amorphous Ga-Zn oxide (Ga:Zn = 1:1), O atom (bonded to 2 Ga and 1 Zn; 2.90 Å from the defect) at interstitial H (charge -1; as H on metal; nearest metals Zn at 1.6 Å, Zn at 1.8 Å, Ga at 2.8 Å, Zn at 2.9 Å and Zn at 2.9 Å) by r2SCAN (remark: such values missed their lab check; a learned potential made the glass; usually not the lowest form at this charge) -> ¹⁷O quadrupolar coupling constant C_Q 4.66 MHz, electric-field-gradient (EFG) asymmetry η 0.46
h-BN in P63/mmc, N on B's site next to a vacancy of B, at the measured lattice, charge 0, spin 1/2, about Cs symmetry, nucleus: N with 3 N at 1.23 to 1.39 Å, part of the defect, 3.92 Å from the atom with the most spin by DD-PBE0 on HSE06 geometries -> isotropic part of the nitrogen-14 hyperfine tensor -0.60 MHz, axial part b of the ¹⁴N hyperfine interaction (A∥ = a$_{iso}$ + 2b) 0.19 MHz, C$_{Q}$(¹⁴N) 1.50 MHz, net spin within the atom's Voronoi cell -0.002 electrons
bare Mo(110), reaction CoCp2 → Co(C5H5)* + C5H5* (dissociative adsorption), 1.12 nm² cell by r²SCAN+rVV10 (remark: this method missed its lab check on barriers; a higher saddle may lie on the way; crowded by its periodic images; the saddle covers only a later part of the step; the saddle covers only part of the step) -> activation barrier relative to an intermediate 1.16 eV, transition-state energy relative to the separated reactants -3.42 eV, barrier for the reverse reaction 1.61 eV
the reaction RuCl4* + AlCl3* → AlCl4* + RuCl3* on Al/Ru-terminated RuAl(110) by RPBE//rev-vdW-DF2 (remark: close to its periodic image, so may depend on the cell's size; only an estimate, as no saddle converged; further bonds break past the saddle) -> E$_{a}$ relative to separately adsorbed reactants 1.09 eV